| crystal | space group | system | functional | volume [A^3/atom] |
|---|---|---|---|---|
| TaV | Pm-3m, no. 221 | 1 + 1 superlattice | vdW-DF3-opt2 | 15 |
| Zn2SiSeS3 | P1 | - | PET-OMAD-S (machine-learned potential) | 20 |